Calculated properties

## amorphous In-Ga-Zn oxide (In:Ga:Zn = 1:1:4), O atom (bonded to 1 In and 3 Zn; 3.58 Å from the defect) at an O vacancy (charge +2; the missing O was bonded to 1 In and 3 Zn; nearest metals In at 1.6 Å, Zn at 2.5 Å, Zn at 2.5 Å, Zn at 2.7 Å and Ga at 3.0 Å)
r²SCAN results
remark: not checked against measurements; a learned potential made the glass; without the cell's charged background, about 0.2 eV higher per unit of positive charge; with the core hole its sign may differ
initial-state O 1s binding energy relative to the average for oxygen in the defect-free film: 0.09 eV
O 1s binding energy shift in the initial-state approximation, relative to the same atom without the defect: -0.07 eV

## a-InGaZnO4, O atom (bonded to 2 In and 1 Ga; 3.17 Å from the defect) at an O vacancy holding one H (charge -1; as H on metal; the missing O was bonded to 2 In and 1 Ga; nearest metals In at 1.9 Å, In at 2.5 Å, Ga at 3.1 Å, Ga at 3.7 Å and Ga at 3.8 Å)
r²SCAN results
remark: not checked against measurements; a learned potential made the glass; it may ionize in a larger cell; metals trap two of the electrons, and in HSE06 such forms are almost never as stable as charge +1; without the cell's charged background, about 0.2 eV higher per unit of positive charge; with the core hole its sign may differ
initial-state O 1s binding energy relative to the average for oxygen in the defect-free film: -0.36 eV
O 1s binding energy shift in the initial-state approximation, relative to the same atom without the defect: -0.06 eV

## amorphous indium zinc oxide with an atomic In:Zn ratio of 5:1, O atom (bonded to 2 In and 2 Zn; 3.01 Å from the defect) at an O vacancy holding two H (charge 0; as two H on metals; the missing O was bonded to 4 In and 1 Zn; nearest metals Zn at 1.7 Å, In at 2.4 Å, In at 2.6 Å, In at 2.7 Å and In at 2.7 Å)
r²SCAN results
remark: not checked against measurements; a learned potential made the glass; with the core hole its sign may differ
initial-state O 1s binding energy relative to the average for oxygen in the defect-free film: -0.12 eV
O 1s binding energy shift in the initial-state approximation, relative to the same atom without the defect: -0.05 eV

## a-In–Ga–Zn–O with cation ratio In:Ga:Zn = 1:3:2, O atom (bonded to 1 In, 1 Ga and 2 Zn; 2.53 Å from the defect) at an O vacancy (charge 0; the missing O was bonded to 1 In and 2 Ga; nearest metals Ga at 1.5 Å, Ga at 1.6 Å, In at 2.7 Å, Zn at 3.3 Å and In at 3.5 Å)
r²SCAN results
remark: not checked against measurements; a learned potential made the glass; with the core hole its sign may differ
initial-state O 1s binding energy relative to the average for oxygen in the defect-free film: 0.49 eV
O 1s binding energy shift in the initial-state approximation, relative to the same atom without the defect: -0.07 eV